When orthorhombic CrH₆Na₂Rb (Pnnm) is calculated with r2SCAN, the μ_0M is 0.26 T.
We ran r2SCAN+rVV10 on triclinic C₂₀H₁₂N₂O₄Pb (P-1) and found that its stiffness coefficient c45 is 1.4 GPa, its stiffness coefficient c46 is 1.3 GPa and its stiffness coefficient c56 is 0.5 GPa.
We ran r2SCAN+rVV10 shifted to the HSE06 gap on triclinic MoRb₂S₃ (P-1) and found that its zero-frequency electronic refractive index is 2.25, its ε_∞ is 5.07, its index of refraction at 589 nm is 2.39, its birefringence Δn at long wavelengths is 0.302, its Δn at 589 nm is 1.034 and its E_onset (direct absorption, α = 1/μm) is 1.46 eV.
We ran r2SCAN+U on triclinic Na₃O₆Ti₂V (P-1) and found that its ⟨V_Bader⟩(Na) is 7.6 Å^3, its ⟨V_Bader⟩(Ti) is 7.7 Å^3, its ⟨V_Bader⟩(V) is 9.5 Å^3 and its ⟨V_Bader⟩(O) is 13.6 Å^3.